1. CaZr₂Rh₃ (P4/mmm): r2SCAN electron-phonon resistivity at 300 K along the direction of highest conductivity 12.60 micro-ohm cm
2. Sc₄TiN₅ (I4/m), spin-orbit: if heavy: r2SCAN electron-phonon resistivity at 300 K along the direction of highest conductivity 20.49 micro-ohm cm, ratio of the largest to the smallest principal resistivity 1.11, phonon contribution to the resistivity at 77 K from Ziman's formula with the r2SCAN functional and any spin-orbit coupling (SOC) correction 1.23 micro-ohm cm, temperature coefficient of the phonon-limited resistivity at 300 K (r2SCAN, with any spin-orbit correction) 0.485 % per K, Drude relaxation time at 300 K (r2SCAN, with any spin-orbit correction) 14.2 fs, ω_p (r2SCAN + SOC correction, if any) 4.03 eV
3. Sc₄TaN₅ (I4/m): PBEsol electron-phonon resistivity at 300 K along the direction of highest conductivity 17.26 micro-ohm cm, ratio of the largest to the smallest principal resistivity 1.03, phonon-limited electrical resistivity at 77 K from the Ziman formula 1.41 micro-ohm cm, phonon-limited temperature coefficient of resistivity α (300 K) 0.471 % per K, Drude relaxation time at 300 K 10.1 fs, PBEsol plasma energy 5.26 eV
4. Nd5ThSb6 (C2/m): r2SCAN electron-phonon resistivity at 300 K along the direction of highest conductivity 23.73 micro-ohm cm
5. Ti₃SnN (Cmcm): r2SCAN electron-phonon resistivity at 300 K along the direction of highest conductivity 25.90 micro-ohm cm
6. MnFeB₂ (Pmc2₁): PBEsol electron-phonon resistivity at 300 K along the direction of highest conductivity 40.27 micro-ohm cm, average transport spin polarization P (phonon scattering only) -33 %, absolute value of the average spin polarisation of the phonon-limited current 33 %, maximum spin polarization of the phonon-limited current over all directions 37 %
7. Sc₄SiSe₃ (I4/mmm): PBEsol electron-phonon resistivity at 300 K along the direction of highest conductivity 19.60 micro-ohm cm, ratio of the largest to the smallest principal resistivity 1.60, phonon-limited electrical resistivity at 77 K from the Ziman formula 2.77 micro-ohm cm, phonon-limited temperature coefficient of resistivity α (300 K) 0.378 % per K, Drude relaxation time at 300 K 12.2 fs, PBEsol plasma energy 4.23 eV
8. Ti₃GeN (Cmcm): r2SCAN electron-phonon resistivity at 300 K along the direction of highest conductivity 16.15 micro-ohm cm
9. LaCuSi (P6₃/mmc): PBEsol electron-phonon resistivity at 300 K along the direction of highest conductivity 36.49 micro-ohm cm, ratio of the largest to the smallest principal resistivity 3.91, phonon-limited electrical resistivity at 77 K from the Ziman formula 7.93 micro-ohm cm, phonon-limited temperature coefficient of resistivity α (300 K) 0.362 % per K, Drude relaxation time at 300 K 15.9 fs, PBEsol plasma energy 2.52 eV
10. Sr₂NiSi₃ (P-62m): r2SCAN electron-phonon resistivity at 300 K along the direction of highest conductivity 14.62 micro-ohm cm
11. Hf₂Si (I4/mcm): PBEsol electron-phonon resistivity at 300 K along the direction of highest conductivity 13.35 micro-ohm cm, ratio of the largest to the smallest principal resistivity 2.52, phonon-limited electrical resistivity at 77 K from the Ziman formula 3.56 micro-ohm cm, phonon-limited temperature coefficient of resistivity α (300 K) 0.366 % per K, Drude relaxation time at 300 K 16.7 fs, PBEsol plasma energy 3.62 eV
12. Sc4P3Se (Cmmm): r2SCAN electron-phonon resistivity at 300 K along the direction of highest conductivity 13.95 micro-ohm cm
13. Li₂Ni₅Si (Pbam): r2SCAN electron-phonon resistivity at 300 K along the direction of highest conductivity 17.39 micro-ohm cm
14. Ca₂ScPt₇P₃ (I-4m2): PBEsol electron-phonon resistivity at 300 K along the direction of highest conductivity 40.71 micro-ohm cm, ratio of the largest to the smallest principal resistivity 2.98, phonon-limited electrical resistivity at 77 K from the Ziman formula 8.77 micro-ohm cm, phonon-limited temperature coefficient of resistivity α (300 K) 0.367 % per K, Drude relaxation time at 300 K 14.9 fs, PBEsol plasma energy 2.51 eV
15. Hf₄C₃N (R-3m): r2SCAN electron-phonon resistivity at 300 K along the direction of highest conductivity 11.28 micro-ohm cm
16. La₃Ta₂N₆ (I4/mmm): r2SCAN electron-phonon resistivity at 300 K along the direction of highest conductivity 34.20 micro-ohm cm